Simulation summary

formula  symmetry  system  theory  calculated minimum direct band gap [eV]
Tl2HSeBr  P21/m  +1.2% biaxial strain in the (001) plane  HSE06  2.275
ordered BaSe₀.₇₅Te₀.₂₅  No. 139  uniaxial strain ε = -0.5% along [110]  PBE0  3.299
Na₂ZnSiS₂Se₂  No. 42  (010) biaxial strain, ε = +2.4%  HSE06  2.549
Sn₂PtS₆  No. 164  -  HISS  2.730